Simulation summary

monoclinic hafnium(IV) oxide (space group P2_1/c, no. 14), substitutional silicon impurity at the hafnium site next to the nitrogen interstitial / HSE06 (remark: the host may rearrange around Si_Hf–N_i(-3)) / metastable (2-/3-) level relative to the valence band maximum: 2.33 eV / metastable (2-/3-) level's depth below the conduction band minimum: 3.36 eV